Computed values

ωB97M-V/SMD//B3LYP-D4 run on first-order saddle point for water cleavage of the Mo-O bond of MoO2(OH)-OMoO2OH (a cluster model of MoO3) in the aqueous phase, 2 further explicit waters, in pure water, hydrolysis; at this point: Mo-O breaks finished: Mo-O Wiberg bond order (bond to the leaving group) = 0.06, intrinsic atomic orbital charge on the central Mo = 1.95 e, intrinsic atomic orbital charge on the leaving O = -0.71 e
ωB97M-V/SMD//B3LYP-D4 run on first activated complex formed as H2SO4 splits the molybdenum–oxygen bond of MoO2(OH)-OMoO2OH (a cluster mimicking MoO3) in aqueous solution, 3 further explicit waters, etchant at 1 mol/L, its parts already together, a path on which the metal first binds the new group; at this point: Mo-O forms finished: Mo-O Wiberg bond order (bond to the leaving group) = 0.71